First-principles data

* short-circuited ZrN(111)/wz-ZnO(0001)/ZrN(111) heterostructure with each electrode terminated by its Zr plane, thickness 8 cation planes, NaCl-type ZrN strained to the film, monodomain: r2SCAN+rVV10 (remark: not checked against measurements; an interface reacted; sensitive to the k-mesh; a band edge is near the Fermi level in r2SCAN+rVV10, so carriers may spill into the film) out-of-plane electric field in the film (negative if it opposes the polarization) -0.2 MV/cm
* short-circuited asymmetric capacitor of tetragonal PbTiO3 (001) (P4mm) on SrRuO3(001) with SrO termination, topped by Au(001), 17-cation-plane film with TiO2 terminations, cubic-perovskite SrRuO3 and fcc Au matched to the film in-plane lattice, sharp interfaces, single domain, P pointing toward the bottom interface: LDA on r2SCAN+rVV10 geometries (remark: not checked against measurements; the top electrode is strained by up to 5.7%; sensitive to the k-mesh; carriers spilled into the film in r2SCAN+rVV10, so barriers and fields reflect a pinned band edge, not the interface) out-of-plane electric field in the film (negative if it opposes the polarization) -3.3 MV/cm
* ferroelectric Pca2_1 ZrO2(111) film sandwiched between Ru(0001) electrodes under short-circuit conditions, 6 cation planes thick, hcp Ru strained to fit the film, abrupt single-domain model, polarization counted from cubic fluorite, with 1/2 F added for each outermost cation at its top interface, polarized toward the top interface: LDA on r2SCAN+rVV10 geometries (remark: not checked against measurements; rough, as the potential in the film isn't linear; the film became distorted at an interface) out-of-plane electric field in the film (negative if it opposes the polarization) 1.2 MV/cm
* Pd(001)/P4mm-PbZr0.5Ti0.5O3(001)/Pd(001) junction in short circuit, 17 cation layers thick, (Zr,Ti)O2-terminated, ordered alloy, fcc Pd electrodes strained to the film, abrupt single-domain model: PBEsol on r2SCAN+rVV10 geometries (remark: not checked against measurements; sensitive to spin) out-of-plane electric field in the film (negative if it opposes the polarization) -3.2 MV/cm
* short-circuited metal-insulator-metal stack (metal: Au(111), insulator: wurtzite Ga0.67Sc0.33N(0001)), MFM stack with abrupt interfaces, single-domain FE of 8 cation layers, lower-fraction cation in ordered zigzag chains, FCC gold strained to the FE lattice: r2SCAN+rVV10 (remark: not checked against measurements) out-of-plane electric field in the film (negative if it opposes the polarization) -3.1 MV/cm
* short-circuited TaN(111)/wz-Al0.86B0.14N(0001)/TaN(111) heterostructure with each electrode terminated by its N plane, 8 cation monolayers, zigzag-chain minority-cation order, rs-TaN epitaxially strained to the film, single-domain state: LDA on r2SCAN+rVV10 geometries (remark: not checked against measurements; an electrode reconstructed; an interface reacted) out-of-plane electric field in the film (negative if it opposes the polarization) 3.4 MV/cm
* a shorted capacitor of wurtzite Al0.67Sc0.33N (0001) between Mo(110) electrodes, 8 cation planes thick, ordered alloy with zigzag chains of the rarer cation, bcc Mo strained to fit the film, single domain, with 1/3 F added for each outermost cation at its top interface, polarized toward the top interface: PBEsol on r2SCAN+rVV10 geometries (remark: not checked against measurements) out-of-plane electric field in the film (negative if it opposes the polarization) 1.9 MV/cm
* a shorted capacitor of polar (Pca21) HfO2 (001) between Ti-ended TiN(111) electrodes, 8 cation planes thick, rock-salt TiN strained to fit the film, abrupt single-domain model, polarization counted from cubic fluorite, with 1/2 O removed for each outermost cation at its top interface, polarized toward the top interface: RPBE on r2SCAN+rVV10 geometries (remark: not checked against measurements) out-of-plane electric field in the film (negative if it opposes the polarization) -3.4 MV/cm
* Al(001)/P4mm-PbZr0.5Ti0.5O3(001)/Al(001) junction in short circuit, 16 cation planes thick, ending in (Zr,Ti)O2 below and PbO above, ordered alloy, fcc Al strained to fit the film, abrupt single-domain model, polarized toward the top interface: r2SCAN+rVV10 (remark: not checked against measurements; an electrode reconstructed; carriers spilled into the film in r2SCAN+rVV10, so barriers and fields reflect a pinned band edge, not the interface) out-of-plane electric field in the film (negative if it opposes the polarization) 3.3 MV/cm
* ferroelectric Pca2_1 Hf0.5Zr0.5O2(001) film sandwiched between Mo(110) electrodes under short-circuit conditions, 8 cation planes thick, ordered alloy, bcc Mo strained to fit the film, abrupt single-domain model, polarization counted from cubic fluorite, with Mo in place of all the outermost cations and 1 O added for each outermost cation at its top interface, polarized away from the top interface: LDA on r2SCAN+rVV10 geometries (remark: not checked against measurements; sensitive to spin; the film became distorted at an interface) out-of-plane electric field in the film (negative if it opposes the polarization) -6.6 MV/cm
* a shorted capacitor of monoclinic (P21/c) HfO2 (001) between O-ended RuO2(100) electrodes, 8 cation planes thick, clamped to the polar phase's lattice, twofold axis a along the polar phase's long axis, rutile RuO2 strained to fit the film, single domain: r2SCAN+rVV10 (remark: not checked against measurements; an electrode reconstructed; an interface reacted) out-of-plane electric field in the film (magnitude) 0.0 MV/cm
* ferroelectric Pca2_1 Hf0.5Zr0.5O2(111) film sandwiched between Ru(0001) electrodes under short-circuit conditions, 6 cation planes thick, ordered alloy, hcp Ru strained to fit the film, abrupt single-domain model, polarization relative to cubic fluorite, Al replacing the metal in the top electrode's first plane, P pointing away from the top interface: PBEsol on r2SCAN+rVV10 geometries (remark: not checked against measurements) out-of-plane electric field in the film (negative if it opposes the polarization) 5.5 MV/cm
* polar o-phase (Pca21) ZrO2(001) capacitor with LaO-terminated LaNiO3(001) top and bottom electrodes shorted together, t = 8 cation planes, cubic perovskite LaNiO3 electrode adopting the film lattice, abrupt interfaces, monodomain, P counted from cubic fluorite: LDA on r2SCAN+rVV10 geometries (remark: not checked against measurements; the electrode is strained by up to 5.7%; an electrode reconstructed) out-of-plane electric field in the film (negative if it opposes the polarization) -2.0 MV/cm
* a shorted capacitor of wurtzite Al0.67Sc0.33N (0001) between Ti-ended TiN(111) electrodes, 8 cation planes thick, ordered alloy with zigzag chains of the rarer cation, rock-salt TiN strained to fit the film, single domain, with 1/3 F added for each outermost cation at its top interface, polarized toward the top interface: r2SCAN+rVV10 (remark: not checked against measurements; the electrode is strained by up to 5.6%) out-of-plane electric field in the film (negative if it opposes the polarization) 4.0 MV/cm
* a shorted capacitor of tetragonal (P4mm) PbZr0.5Ti0.5O3 (001) between Au(001) electrodes, 17 cation planes thick, ending in PbO, ordered alloy, fcc Au strained to fit the film, abrupt single-domain model: RPBE on r2SCAN+rVV10 geometries (remark: not checked against measurements) out-of-plane electric field in the film (negative if it opposes the polarization) -3.3 MV/cm
* a shorted capacitor of polar (Pca21) Hf0.5Zr0.5O2 (001) between Pt(110) electrodes, 8 cation planes thick, ordered alloy, fcc Pt strained to fit the film, abrupt single-domain model, polarization counted from cubic fluorite: r2SCAN+rVV10 (remark: not checked against measurements; the electrode is strained by up to 5.7%; an electrode reconstructed) out-of-plane electric field in the film (negative if it opposes the polarization) 4.7 MV/cm
* a shorted capacitor of polar (Pca21) Hf0.5Zr0.5O2 (001) between Co-ended CoSi2(001) electrodes, 8 cation planes thick, ordered alloy, fluorite-type CoSi2 strained to fit the film, abrupt single-domain model, polarization counted from cubic fluorite: LDA on r2SCAN+rVV10 geometries (remark: not checked against measurements; the electrode is strained by up to 5.1%) out-of-plane electric field in the film (negative if it opposes the polarization) 8.3 MV/cm
* t-PbTiO3(001) (space group P4mm) between VN(001) electrodes in short circuit, 16 cation planes thick, ending in TiO2 below and PbO above, rock-salt VN strained to fit the film, abrupt single-domain model, polarized away from the top interface: LDA on r2SCAN+rVV10 geometries (remark: not checked against measurements; the electrode is strained by up to 5.3%; sensitive to the k-mesh; carriers spilled into the film in r2SCAN+rVV10, so barriers and fields reflect a pinned band edge, not the interface) out-of-plane electric field in the film (negative if it opposes the polarization) -0.3 MV/cm
* short-circuited RuAl(001)/wz-Ga0.67Sc0.33N(0001)/RuAl(001) heterostructure with each electrode terminated by its Ru plane, 8 cation layers, ordered alloy with the minority cation in zigzag chains, CsCl-structure RuAl electrodes strained to the film's in-plane lattice, single domain: r2SCAN+rVV10 (remark: not checked against measurements; an interface reacted) out-of-plane electric field in the film (negative if it opposes the polarization) -3.1 MV/cm
* a shorted capacitor of polar (Pca21) Hf0.5Zr0.5O2 (001) between W(110) electrodes, 8 cation planes thick, ordered alloy, bcc W strained to fit the film, abrupt single-domain model, polarization counted from cubic fluorite, with Sc in place of all the outermost cations and 1/2 O removed for each outermost cation at its top interface, polarized away from the top interface: PBEsol on r2SCAN+rVV10 geometries (remark: not checked against measurements) out-of-plane electric field in the film (negative if it opposes the polarization) -2.1 MV/cm
* ferroelectric orthorhombic (Pca2_1) Hf0.5Zr0.5O2(001) sandwiched between RuAl(110) electrodes under short-circuit conditions, 8 cation planes thick, ordered alloy, CsCl-type RuAl strained to fit the film, abrupt single-domain model, polarization counted from cubic fluorite, with 1/2 O added and 1/2 H added for each outermost cation at its top interface, polarized away from the top interface: r2SCAN+rVV10 (remark: not checked against measurements) out-of-plane electric field in the film (negative if it opposes the polarization) 0.5 MV/cm
* a shorted capacitor of monoclinic (P21/c) ZrO2 (001) between Ir(110) electrodes, 8 cation planes thick, clamped to the polar phase's lattice, twofold axis a along the polar phase's long axis, fcc Ir strained to fit the film, abrupt single-domain model: LDA on r2SCAN+rVV10 geometries (remark: not checked against measurements) out-of-plane electric field in the film (magnitude) 0.0 MV/cm
* Au(001)/P4mm-PbTiO3(001)/Au(001) junction in short circuit, 17-cation-plane film with PbO termination, fcc Au electrodes coherently strained to the film, sharp interfaces, single domain: r2SCAN+rVV10 (remark: not checked against measurements; the electrode is strained by up to 5.7%) out-of-plane electric field in the film (negative if it opposes the polarization) -3.4 MV/cm
* a shorted capacitor of polar (Pca21) Hf0.5Zr0.5O2 (001) between Ti-ended TiN(111) electrodes, 8 cation planes thick, ordered alloy, at +1% biaxial strain, rock-salt TiN strained to fit the film, abrupt single-domain model, polarization counted from cubic fluorite: RPBE on r2SCAN+rVV10 geometries (remark: not checked against measurements) out-of-plane electric field in the film (negative if it opposes the polarization) -0.4 MV/cm